Relaxed structures from a DFT study of Zn on Al's site next to a vacancy of O in Al2O3 (R-3c)

They can include metastable forms, forms that only their symmetry keeps from distorting, and reference structures, such as a clean host or a free molecule. Many lattices were held, and may come from another functional. Learned potentials proposed many of the starting structures, and made any amorphous part.

A supercell with the defect (75 Al, 113 O and 1 Zn atoms, net moment 1 μB), relaxed in HSE06:
189
Lattice="4.7596 10.9917 -4.3321 7.1393 -9.6178 -4.3321 -11.8989 -1.374 -4.3321" pbc="T T T"
Al 0.002 0.002 -11.072
Al 0.001 -2.749 -10.591
Al -2.38 1.377 -10.594
Al 2.386 1.372 -10.588
O -0.922 -4.124 -9.75
O -0.924 4.114 -9.753
O -3.112 -5.38 -9.749
O -3.111 -2.86 -9.748
O 1.65 -2.855 -9.748
O -0.732 -1.259 -9.741
O 4.028 -1.266 -9.745
O -3.302 0.002 -9.741
O 1.451 0.001 -9.742
O 6.216 -0.002 -9.74
O -0.735 1.26 -9.732
O 4.013 1.256 -9.717
O -3.111 2.857 -9.738
O 1.653 2.856 -9.745
O -3.109 5.383 -9.748
Al -4.761 -5.491 -8.903
Al -0.001 -5.512 -8.909
Al -2.387 -1.377 -8.937
Al 2.382 -1.373 -8.906
Al 7.139 -1.365 -8.912
Al 4.773 2.741 -8.913
Al -4.769 2.756 -8.911
Al 0.008 2.753 -8.912
Al -2.371 6.875 -8.909
Al -4.76 -8.244 -8.416
Al -2.379 -4.137 -8.436
Al 2.378 -4.121 -8.428
Al -4.765 -0.006 -8.421
Al 0.004 -0.002 -8.424
Al 4.762 0.003 -8.427
Al 9.513 0.005 -8.425
Al -2.382 4.139 -8.439
Al 2.388 4.118 -8.425
Al -4.758 8.244 -8.423
O -3.841 -9.616 -7.578
O -6.409 -8.358 -7.575
O -1.647 -8.36 -7.583
O -4.027 -6.759 -7.579
O 0.735 -6.753 -7.58
O -6.218 -5.5 -7.589
O -1.455 -5.496 -7.581
O 3.314 -5.492 -7.587
O -4.028 -4.237 -7.586
O 0.734 -4.238 -7.584
O 5.489 -4.22 -7.583
O -6.425 -2.649 -7.606
O -1.632 -2.648 -7.602
O 3.103 -2.636 -7.583
O 7.867 -2.633 -7.58
O -3.829 -1.378 -7.563
O 0.917 -1.375 -7.579
O 5.681 -1.371 -7.579
O 10.444 -1.368 -7.578
O -6.41 -0.115 -7.578
O -1.67 -0.111 -7.552
O 3.103 -0.115 -7.577
O 7.868 -0.111 -7.572
O 0.716 1.485 -7.568
O 5.487 1.487 -7.573
O 10.249 1.486 -7.575
O 3.3 2.748 -7.574
O 8.065 2.749 -7.573
O -6.213 2.757 -7.607
O -1.444 2.774 -7.59
O -4.024 4 -7.575
O 0.733 4.01 -7.581
O 5.49 4.009 -7.578
O -6.41 5.61 -7.584
O -1.652 5.605 -7.581
O 3.11 5.605 -7.581
O -3.839 6.865 -7.585
O 0.925 6.87 -7.585
O -6.412 8.133 -7.58
O -1.657 8.125 -7.58
O -4.039 9.725 -7.574
O -4.015 1.459 -7.547
Al -2.341 1.438 -6.794
Al -7.14 -6.869 -6.746
Al -2.369 -6.878 -6.744
Al 2.384 -6.864 -6.729
Al -4.791 -2.774 -6.734
Al 0.025 -2.766 -6.741
Al 4.756 -2.738 -6.743
Al 9.52 -2.746 -6.746
Al -7.14 1.385 -6.731
Al 2.382 1.373 -6.738
Al 7.138 1.374 -6.742
Al -4.76 5.499 -6.742
Al 0.002 5.503 -6.746
Al 4.76 5.494 -6.741
Al -2.377 9.625 -6.734
Al 2.374 -9.623 -6.345
Al -4.752 -5.51 -6.257
Al 0.002 -5.505 -6.261
Al -2.345 -1.476 -6.33
Al -7.143 -1.379 -6.253
Al 2.378 -1.368 -6.259
Al 7.134 -1.375 -6.263
Al 4.758 2.747 -6.259
Al -9.515 2.754 -6.255
Al -4.775 2.758 -6.258
Al 0.01 2.758 -6.257
Al -2.378 6.876 -6.264
Al 2.379 6.869 -6.255
Al 7.138 6.873 -6.26
Al 4.766 -5.48 -6.244
O -5.52 -1.599 -5.455
O 4.032 -9.735 -5.41
O 1.665 -8.125 -5.409
O 6.406 -8.13 -5.42
O -0.918 -6.875 -5.415
O 3.85 -6.847 -5.396
O -3.101 -5.616 -5.415
O 1.653 -5.601 -5.416
O 6.417 -5.602 -5.407
O -5.483 -4.051 -5.416
O -0.727 -4.012 -5.419
O 4.026 -4.003 -5.416
O -8.073 -2.756 -5.419
O -3.289 -2.755 -5.423
O 1.452 -2.743 -5.415
O 6.214 -2.749 -5.42
O -10.248 -1.48 -5.416
O -0.745 -1.489 -5.422
O 4.024 -1.484 -5.422
O -7.863 0.106 -5.414
O 1.636 0.114 -5.415
O 6.414 0.112 -5.409
O -0.983 1.35 -5.415
O -10.442 1.374 -5.415
O 3.832 1.372 -5.413
O -5.735 1.458 -5.449
O -7.889 2.647 -5.419
O -3.107 2.582 -5.406
O 1.642 2.633 -5.409
O 6.414 2.635 -5.408
O -5.485 4.248 -5.42
O -0.734 4.227 -5.415
O 4.029 4.234 -5.418
O -3.301 5.494 -5.421
O 1.454 5.491 -5.417
O 6.218 5.502 -5.421
O -0.727 6.755 -5.417
O 4.032 6.758 -5.415
O 1.664 8.343 -5.394
O 6.404 8.358 -5.419
O 3.841 9.623 -5.42
Zn -4.589 0.002 -4.803
Al 4.751 -8.248 -4.577
Al -2.382 -4.129 -4.565
Al 2.376 -4.122 -4.571
Al -9.505 0.006 -4.566
Al -0.014 -0.009 -4.573
Al 4.757 -0.004 -4.57
Al -2.379 4.144 -4.568
Al 2.382 4.123 -4.57
Al 4.757 8.247 -4.574
Al 2.38 -6.873 -4.093
Al -0.005 -2.756 -4.087
Al 4.753 -2.753 -4.099
Al -4.764 -2.719 -4.088
Al -7.088 1.338 -4.082
Al 2.376 1.373 -4.088
Al 0.003 5.504 -4.092
Al 4.757 5.502 -4.098
Al -2.351 1.458 -3.987
O 0.921 -4.123 -3.252
O 3.101 -2.86 -3.253
O 0.717 -1.258 -3.253
O -1.48 0.003 -3.277
O 3.295 -0.001 -3.251
O 0.713 1.266 -3.255
O 3.106 2.86 -3.251
O 3.108 5.389 -3.256
O 3.106 -5.383 -3.246
O -1.643 -2.867 -3.244
O -3.997 -1.309 -3.209
O -6.258 0.009 -3.175
O -3.96 1.306 -3.192
O -1.619 2.906 -3.233
O 0.927 4.13 -3.247
Al -2.381 -1.382 -2.395
Al 2.376 -1.374 -2.406
Al 0.023 2.762 -2.388
Al 0.005 0.004 -1.92
